{"formula": "pristine (1̄11) facet of m-ZrO₂", "case": "surface Zr atom (bonded to 6 O, and to Br of the adsorbate; 0.8 Å below the adsorbate-free surface's top heavy atom) beside reacted Br2 (split into Br (on Zr) and Br (on O and Zr)), coverage 0.75 per nm²", "xc": "PBEsol ΔSCF on r²SCAN+rVV10 geometries", "remark": "its lab check passed, but had no case like this; its calibration, in a metal, may not carry over; other products may be lower; less sure for a transition metal in a compound", "Zr 3d5/2 binding energy (referenced to the vacuum level of the adsorbate-free surface, calibrated to one measured line) [eV]": 186.34}